α-cristobalite SiO2(101) with 4.9 single silanols per nm², V atom (in C3H7O2V; bonded to 2 O, and to 2 O of the surface) of the adsorbed product of the step O-VO(OiPr)2* + H → O-VO(OiPr)* + iPrOH (earlier: VO(OiPr)3 binds at O-H and loses OiPr as iPrOH), coverage 0.61 per nm² / r2SCAN on r2SCAN+rVV10 geometries (remark: the product may have lower forms) / V Bader charge (ground state) 2.01 e / Bader atomic charge q(V) in the core-hole final state, hole charge counted 1.86 e / local spin moment ms(V) in the ground state 0.99 μ_B / V local spin moment in the core-ionized state 1.13 μ_B / core-hole-induced increase in the adsorbate's Bader electron count (overestimates CT) 0.42